Within r2SCAN meta-GGA, the (311) surface of BiScO4 (space group Cmmm) (ending in O over O and BiSc, from the bulk band edges) is found to have a valence band maximum below the vacuum level of 6.42 eV. Within HSE06 hybrid DFT, the (11-23) facet of CaMg3(CO3)4 (space group R32, no. 155) (outermost layer O, subsurface 2 O and C, from the bulk band edges) is found to have a valence band maximum below the vacuum level of 7.80 eV. Within r2SCAN meta-GGA, the (111) facet of Ca3SnS4 (space group P4/mmm, no. 123) (outermost layer a half layer of SnS, subsurface CaS, from the bulk band edges) is found to have a valence band maximum below the vacuum level of 3.35 eV. Within r2SCAN meta-GGA, the (110) facet of NaNb3O8 (space group Ibam, no. 72) (outermost layer O, subsurface O and 2 O, from the bulk band edges) is found to have a valence band maximum below the vacuum level of 8.43 eV. Within HSE06 hybrid DFT, the (100) facet of Lu2CdS4 (space group Fd-3m, no. 227) (outermost layer a half layer of Cd, subsurface 2 S, from the bulk band edges) is found to have a valence band maximum below the vacuum level of 6.40 eV. Within HSE06 hybrid DFT, the (011) facet of BiCo2BP2O10 (space group P21/m, no. 11) (outermost layer O, subsurface O, O and P, from the bulk band edges) is found to have a valence band maximum below the vacuum level of 8.99 eV. The (100) surface of CrTiTaO6 (space group P42nm) (ending in 3 O over CrTiTa, from the bulk band edges) was studied in r²SCAN+U, where its valence band maximum below the vacuum level equals 7.55 eV. Within r2SCAN meta-GGA, the (101) facet of BaPr2ZnO5 (space group I4/mcm, no. 140) (outermost layer a half layer of O, subsurface Pr, from the bulk band edges) (remark: 4f levels left out) is found to have a valence band maximum below the vacuum level of 5.34 eV.